Computed values

A (100) slab of scandium digermanide (Cmcm, orthorhombic) (7.7-Å-thick slab) was studied in DFT-LDA, where its density of states within about 0.2 eV of the Fermi level equals 0.589 states/eV per atom. Al at the Ge position (Al_Ge) (site 3 of 3) in ordered Sn₀.₂₅Ge₀.₇₅O₂ (Pmmm, orthorhombic) (1/9 substitution) was studied in HSE06 hybrid DFT (remark: doubtful), where its net spin moment of the cell equals 1 μB. Within GGA-PBEsol, Zn at the Al position (Zn_Al) (8-fold site) in Al₃Fe₄Mn (P4/mmm, tetragonal) (1/12 substitution) is found to have a lattice constant a of 2.806 Å, a lattice constant c of 11.40 Å, a mean distance from the doped site to its 8 nearest neighbours of 2.440 Å and a change in volume per atom of 0.159 %. A neutral vacant Ca site (Va_Ca) in FeLaCa₂O₆ (R3̄, rhombohedral) (relative to the pure elements, supercell of 40 atoms) was studied in GGA-PBEsol (remark: not the ground state), where its defect formation energy equals 8.0 eV. A neutral vacant Ru site (Va_Ru) (site 1 of 3) in PtRu₃Y₂Si₄ (P4̄m2, tetragonal) (30-site supercell) was studied in r2SCAN meta-GGA, where its mean outward shift of the defect site's first shell of neighbours equals -0.057 Å and its largest shift of a host atom equals 0.058 Å. La at the Y position (La_Y) (next to 3 P and 3 Te) in Y₈P₃Te₄Se (R3̄m, rhombohedral) (1/16 substitution) was studied in GGA-PBEsol, where its substitution energy equals 0.0 eV. Within r²SCAN-L, In at the Zn position (In_Zn) in Zn₂Pd₃Hf₃ (P6₃/mcm, hexagonal) (1/8 substitution) (remark: doubtful: the average over energy may be far from the value at the Fermi level itself, and can even change the other way) is found to have a density of states within about 0.4 eV of the Fermi level of 0.608 states/eV per atom. A (010) slab of Ir₃Ti₄ (P1̄, triclinic) (11.5-Å-thick slab) was studied in r2SCAN meta-GGA, where its mean distance to the nearest neighbour equals 2.559 Å, its distance between the film's outermost nuclei equals 10.58 Å and its shortest distance between two atoms equals 2.453 Å. An atomically thin sheet of Pt₃HfS₈ (C2/m, monoclinic) (N = 2 layers) was studied in HISS, where its theoretical smallest direct gap equals 2.481 eV and its hole mass (harmonic mean over directions) equals 1.564 m_e. A (010) slab of GaNiV₄ (Cmmm, orthorhombic) (18.6-Å-thick slab) was studied in HSE06 hybrid DFT (remark: doubtful: it includes the strain energy of another functional's geometry), where its surface energy equals 3.7 J/m2. Within HSE06 hybrid DFT, a neutral vacant Br site (Va_Br) in a sheet of zinc dibromide (36-site supercell) is found to have a work function of 3.5 eV. Within PET-OMAD-S (machine-learned potential), a (101̄0) slab of Al₃IrCa₃Si₂ (P6̄2m, hexagonal) (5.9-Å-thick slab) is found to have a surface energy of 1.2 J/m2.